First-principles data

Compound; Case; Method; Result
gaseous IrFCl2⁻; doublet, anion of: dichlorofluoroiridium; ωB97X-D3(BJ); "r(Ir-F) 1.942 angstrom; shortest central atom–ligand distance d(Ir–Cl) 2.246 angstrom; maximum centre-to-ligand Ir–Cl distance 2.271 angstrom; Cl-Ir-Cl bond angle 97 deg; Cl-Ir-F bond angle (min.) 92 deg; largest Cl–Ir–F bond angle 170 deg"
product complex for the gas-phase abstraction reaction IrF₆ + CH₃ → IrF₅ + CH₃F; triplet; ωB97X-D3(BJ); "r_Ir–F (bond cleaved in the reaction) 2.11 angstrom; MBO(Ir–F) for the bond broken during the reaction 0.30; C–F distance (bond formed in the reaction) 1.45 angstrom; C-F MBO (bond formed on reaction) 0.70"
the transition state of the gas-phase ligand exchange IrF6 + AlCl3 → IrClF5 + AlCl2F; quartet path; ωB97X-D3(BJ); "bond-breaking Ir···F distance 2.96 angstrom; Mayer bond order of the breaking Ir–F bond 0.05; bond-breaking Al···Cl distance 2.24 angstrom; Mayer bond order of the breaking Al–Cl bond 0.74; length of the developing iridium–chlorine bond 3.27 angstrom; MBO of the forming Ir–Cl bond 0.12"
reactant adduct in the vapor-phase ligand-exchange step IrF₆ + BCl₃ → IrClF₅ + BCl₂F; quartet; ωB97X-D3(BJ); "r_Ir–F (bond cleaved in the reaction) 2.13 angstrom; MBO(Ir–F) for the bond broken during the reaction 0.25; r_B–Cl (bond cleaved in the reaction) 1.88 angstrom; MBO(B–Cl) for the bond broken during the reaction 0.92; Ir–Cl distance (bond formed in the reaction) 3.78 angstrom; Ir-Cl MBO (bond formed on reaction) 0.00"
the transition state of the gas-phase protolysis IrF6 + HCl → IrClF5 + HF; quartet path, step 2 of 2; ωB97X-D3(BJ); "r_Ir–F (bond cleaved in the reaction) 2.57 angstrom; MBO(Ir–F) for the bond broken during the reaction 0.17; r_H–Cl (bond cleaved in the reaction) 3.72 angstrom; MBO(H–Cl) for the bond broken during the reaction 0.00; Ir–Cl distance (bond formed in the reaction) 2.96 angstrom; Ir-Cl MBO (bond formed on reaction) 0.21"
product complex for the gas-phase abstraction reaction IrF₆ + SiCl₃ → IrF₅ + SiCl₃F; triplet; ωB97X-D3(BJ); "r_Ir–F (bond cleaved in the reaction) 3.87 angstrom; MBO(Ir–F) for the bond broken during the reaction 0.00; Si–F distance (bond formed in the reaction) 1.56 angstrom; Si-F MBO (bond formed on reaction) 1.25"
the transition state of the gas-phase ligand exchange IrF6 + BH3 → IrHF5 + BH2F; quartet path, step 2 of 2; ωB97X-D3(BJ); "r_Ir–F (bond cleaved in the reaction) 2.25 angstrom; MBO(Ir–F) for the bond broken during the reaction 0.25; r_B–H (bond cleaved in the reaction) 3.52 angstrom; MBO(B–H) for the bond broken during the reaction 0.00; Ir–H distance (bond formed in the reaction) 2.24 angstrom; Ir-H MBO (bond formed on reaction) 0.26"
gas-phase formation of IrClF₅ and SiCl₃F from IrF₆ and SiCl₄ via ligand exchange; -; ωB97X-D3(BJ); "r(Ir–F) of the reacting bond in the first reactant 1.83 angstrom; Mayer bond order of the reacting Ir-F bond in the first reactant 0.96; Ir Hirshfeld charge (first reactant) 0.87 e; R_Si–Cl (reacting bond in reactant 2) 2.02 angstrom; Mayer's bond order for the reacting silicon-chlorine bond in the second-listed reactant 1.25; charge on the silicon centre in the second reactant by Hirshfeld partitioning 0.34 e"
TS of the ligand exchange IrF₆(g) + TiCl₄(g) → IrClF₅(g) + TiCl₃F(g); quartet path; ωB97X-D3(BJ); "bond-breaking Ir···F distance 2.92 angstrom; Mayer bond order of the breaking Ir–F bond 0.06; bond-breaking Ti···Cl distance 2.46 angstrom; Mayer bond order of the breaking Ti–Cl bond 0.58; length of the developing iridium–chlorine bond 3.40 angstrom; MBO of the forming Ir–Cl bond 0.09"